Computed values

[rev-vdW-DF2] Al4Ta2C5 (C2/m): DOS within ~0.4 eV of E_F = 0.153 states/eV per atom
[vdW-DF-cx] LaCoO3 (Pnma), Cl incorporated on the O sublattice (site 1 of 2), 8.33% Cl: DOS within ~0.4 eV of E_F = 0.596 states/eV per atom, spin polarization near the Fermi level = -45.39 %, net spin magnetisation per cell = 5.268 μB, largest local magnetic moment (spin contribution) = 1.911 μB
[optB88-vdW] MgRhSi2 (Cmcm), neutral N interstitial, 32-atom cell: DOS within ~0.4 eV of E_F = 0.263 states/eV per atom
[r²SCAN] ordered Hf0.5Ti0.5As0.5P0.5 (P-6m2): DOS within ~0.4 eV of E_F = 0.337 states/eV per atom
[r2SCAN+SOC] BaPt2Cu3 (P6/mmm): DOS within ~0.4 eV of E_F = 0.402 states/eV per atom
[HSE] L12 Pt3Ag, vanadium incorporated on the Ag sublattice, 1 in 8: DOS within ~0.4 eV of E_F = 0.689 states/eV per atom
[HISS] In5N2As3 (Cm), S incorporated on the N sublattice, 1 in 6: DOS within ~0.4 eV of E_F = 0.099 states/eV per atom
[LAK] MgYAu2 (P4/mmm): DOS within ~0.4 eV of E_F = 0.458 states/eV per atom
[MVS] SrCuAuSn2 (P1): DOS within ~0.4 eV of E_F = 0.357 states/eV per atom
[TPSS] NbMo3Se8 (P-6m2), As incorporated on the Se sublattice (site 2 of 4), 1 in 24: DOS within ~0.4 eV of E_F = 0.348 states/eV per atom
[HISS] TaRu3 (P6_3/mmc), neutral Ru vacancy defect, 24-atom cell: DOS within ~0.4 eV of E_F = 0.706 states/eV per atom
[r²SCAN] TaNbW2S8 (P-6m2), N substituting for S (site 2 of 4), 1 in 24: DOS within ~0.4 eV of E_F = 0.380 states/eV per atom
[r2SCAN-L] CaZnSi (P6_3/mmc), neutral Zn vacancy defect, 24-atom cell: DOS within ~0.4 eV of E_F = 0.243 states/eV per atom
[GGA-PBEsol] FeIr4Co3 (C2/m) (remark: doubtful: it relaxed to a cell whose proportions differ from the given one's by over 8%): DOS within ~0.4 eV of E_F = 1.300 states/eV per atom, spin polarization near the Fermi level = 2.11 %, largest local magnetic moment (spin contribution) = 2.025 μB
[LDA] Be6NiZn (R-3m): DOS within ~0.4 eV of E_F = 0.199 states/eV per atom
[r2SCAN+SOC] NbW (P4/nmm), neutral Nb-on-W antisite, 32-atom cell: DOS within ~0.4 eV of E_F = 0.714 states/eV per atom